DFT results

Q: What does DFT (r2SCAN) give for the (111) facet of TiFeOsSi (space group F-43m, no. 216) (spin-unpolarized) (remark: may be polar)?
A: The γ_surf is 3.24 J/m^2.

Task: estimate the DFT (r2SCAN) result for the (100) surface of RhIn3 (space group P42/mnm).
Answer: γ_surf 0.97 J/m^2